First-principles data

| crystal | space group | system | functional | remark | result |
|---|---|---|---|---|---|
| monoclinic hafnium oxide | - | Ca(Hf)-Hᵢ associate | PBE0 | - | transition level above valence band (-1/-3) 4.98 eV |
| Cu2TiTe3 | C2/m | Cu vacancy, site 4i at 0.29 0 0.57 | r2SCAN with HSE06 band edges | - | transition level above valence band (0/-1) 0.01 eV; transition level below conduction band (0/-1) 0.38 eV |
| CdIn₄P₄Se | R3m | Mg(In), site 3a at 0 0 0.59, in the growth that favours it most | r2SCAN+rVV10 with HSE06 band edges | - | formation energy with Fermi level at valence band top (charge 0) 1.08 eV; formation energy with Fermi level at valence band top (charge -1) 1.14 eV |
| As₂Se₃ (arsenic triselenide) | Pnma | Br(Se), site 4c at 0.37 0.25 0.56 | r2SCAN+rVV10 with HSE06 band edges | The perfect crystal gains by a distortion that a defect or a carrier set off in another calculation, so it is probably unstable at 0 K, and these numbers are for the undistorted form | transition level above valence band (+1/-1) 1.09 eV; transition level below conduction band (+1/-1) 0.19 eV |
| HfTeS | Aem2 | - | HSE | - | calculated layer band gap 0.47 eV |
| Ba(NH₃)₂(BH₄)₂ | Pnc2 | - | r2SCAN+rVV10 | - | layer thickness between outermost nuclei 6.18 Å; layer spacing in the crystal 6.65 Å; shortest contact between layers 1.98 Å |
| ε-iron monosilicide(111) slab | - | outermost layer Si, subsurface 3 Fe and, on the other side, outermost layer Fe, subsurface 3 Si | r²SCAN | - | mean surface energy 2.25 J/m²; mean tensile surface stress averaged over directions 1.1 N/m |
| BaSrAg2Te2F2 | P4mm | Ni on Ag's site | r2SCAN with HSE06 band edges | - | emission width at 300 K (hole capture at charge -1) 0.29 eV |